t-phase HfO₂ (space group P42/nmc) with 12.5 cation% Al and 12.5 cation% Ta, 0 GPa, Hf₂₄Al₄Ta₄O₆₄ quasirandom supercell, single configuration; HSE06 on r²SCAN+rVV10 geometries (remark: not checked against measurements; the tetragonal cell is distorted, and is tetragonal only on average); theoretical electronic band gap (counting any defect levels): 5.3 eV